First-principles data

| Compound | Symmetry | measured | Theory | non-SOC r2SCAN band gap [eV] |
|---|---|---|---|---|
| RhVO₄ | Cmcm, no. 63 | - | DFT (r2SCAN) | 0.77 |
| C₁₂H₁₀Br₂N₂Zn | P-1, no. 2 | - | DFT (r2SCAN) | 2.59 |
| Zn₂I₃Br | Pmm2, no. 25 | - | DFT (r2SCAN) | 2.71 |
| Sr₄V₂O₉ | P-3c1, no. 165 | - | DFT (r2SCAN) | 2.25 |
| CaHCl₃ | P2₁/c, no. 14 | - | DFT (r2SCAN) | 6.22 |
| C24H30N2O6 | P1 | - | DFT (r2SCAN) | 3.23 |
| RbLi₂(NH₂)₃ | Cmcm, no. 63 | - | DFT (r2SCAN) | 2.67 |
| Li₂TaNbRu₂Ge₂ | P-4m2, no. 115 | - | DFT (r2SCAN) | 0.64 |
| Sr2HfSnO6 | P21/c | - | DFT (r2SCAN) | 4.99 |
| C₁₀H₁₃NO₄ | P-1, no. 2 | - | DFT (r2SCAN) | 3.83 |
| Ca₂Al₂O₅ | Fmmm, no. 69 | - | DFT (r2SCAN) | 4.18 |
| KLiBaBr₄ | P2₁/m, no. 11 | - | DFT (r2SCAN) | 4.85 |
| LiCa₂AcSe₄ | P2/m, no. 10 | - | DFT (r2SCAN) | 1.92 |
| Ba₂Ag₂Te₃ | C2/m, no. 12 | - | DFT (r2SCAN) | 1.57 |
| wurtzite MgTe | P6₃mc, no. 186 | band gap = 3.49 eV (β, wurtzite, direct) | DFT (r2SCAN) | 3.22 |
| Cs₂PdSe₂ | Immm, no. 71 | - | DFT (r2SCAN) | 1.09 |